DFT results

[r2SCAN meta-GGA] hexagonal titanium diboride in P6/mmm, No. 191, N bound to the Ti vacancy, N adjacent to 2 B: Bader charge on N = -1.75 e, Bader atomic volume of nitrogen = 10.4 Å^3
[r2SCAN-D4/SMD//B3LYP-D4] aqueous cleavage of the Si-Ge bond of Si(OH)2-Ge on an edge of a ten-atom cage cut from silicon and capped with H, as on a (100) face, with Si elsewhere (a cluster model of SiGe) by HF, extra explicit waters: 3, etchant: 1 M, mechanism: associative (remark: this method missed its lab check; in ωB97M-V/SMD it lies below a neighboring minimum, so is no barrier from that side): Gibbs energy of the Si–Ge cleavage transition state (TS2) at 25 °C measured from the reactants at infinite separation = 31.9 kJ/mol
[harmonic transition-state theory on optB88-vdW//rev-vdW-DF2] the reaction chd* → cyclo[CH2CHCHCHCHCH]* + H* on Rh(111) precovered with 3.0 CH2CHCH2 per nm², 1.01 nm² cell, chd: 1,3-cyclohexadiene (remark: the same calculation in rev-vdW-DF2 missed its lab check on clean surfaces' barriers; the barrier may be too high, as the path starts above the reactants' lowest state; the layer rearranges into a higher form than its reference, and a lower one may exist; any barrier to entering the layer is left out; may be too fast, as any rise to the separated fragments isn't counted): log10(s_r) at 300 °C, with s_r the reactive sticking coefficient without blocking by the layer = 0.0
[HSE06 hybrid DFT] wurtzite GaN in P63mc, Fe on Ga's site next to interstitial Be, charge +1, spin 2, about Cs symmetry, nucleus: Ga with 4 N at 1.92 to 1.96 Å, 3.23 Å from the atom with the most spin (remark: the isotropic part lacks core polarization): isotropic hf interaction constant a of ⁶⁹Ga = 12.4 MHz, ⁶⁹Ga anisotropic hyperfine parameter b (A∥ = a + 2b) = 1.10 MHz
[HSE06 hybrid DFT] bixbyite yttrium oxide, Sb at the Y position (SbY), charge +1, spin 1/2, on the Y site with 6 O at a mean 2.28 Å, about C3 symmetry, nucleus: O with 1 Sb at 2.12 Å and 3 Y at 2.32 to 2.40 Å, 2.12 Å from the atom with the most spin, mean of 3 alike (remark: this charge is never the stable one): ¹⁷O isotropic hyperfine coupling constant = -52.3 MHz, electron–nuclear dipolar coupling constant T for ¹⁷O (A∥ = A_iso + 2T) = -12.7 MHz, ¹⁷O C_Q = -4.51 MHz, EFG asymmetry parameter η = 0.18, spin density integrated over the atom's Voronoi cell = 0.082 electrons, s-orbital spin population in the atom's PAW sphere = 0.006 electrons
[DFT (PBEsol)] β-Si3N4(0001) with 6.0 NH2 and 6.0 NH per nm², band of the wag of NH2 bonded to Hf and Si (mixed with the twist of NH2 bonded to Hf and Si; the highest in wavenumber of 4 such; one mode per cell) at the reacting site after the step N-H* + HfI4 → N-HfI3* + HI, 1.5 nm² cell (remark: not checked against measurements; the product may have lower forms; rough, from few k-points): infrared intensity per cell, sum of the two in-plane polarizations = 310 km/mol
[r2SCAN+rVV10] MnCl2(10-14), reaction Mn* + Cl* + HI(g) → MnI* + HCl(g) at a top Mn atom (originally bonded to 5 Cl), 1.58 nm² cell (remark: not checked against measurements): reaction energy of the ligand's uptake = -0.08 eV
[r2SCAN ΔSCF] gallium phosphide, O-N pair (OP–NP), charge -1, atom: O with 3 Ga at 1.93 to 2.02 Å, part of the defect (remark: such values missed their lab check; one k-point can split like atoms by about 0.3 eV): O 1s BE shift referenced to the oxygen-on-phosphorus defect with charge +1 = -1.08 eV, initial-state term of ΔE_B(O 1s) (reference: O on the P site, defect charge +1) = -1.23 eV, final-state relaxation contribution to the O 1s BE shift (reference: O on the P sublattice at charge +1) = 0.15 eV